## HeAs2O3 (space group No. 227)
r2SCAN+rVV10 results
mean Bader charge (He): -0.02 e
mean Bader charge (As): 1.86 e
mean Bader charge (O): -1.23 e

## Rb3Rh2O4 (space group No. 63)
DFT-r2SCAN results
mean Bader charge (Rb): 0.83 e
mean Bader charge (Rh): 0.89 e
mean Bader charge (O): -1.07 e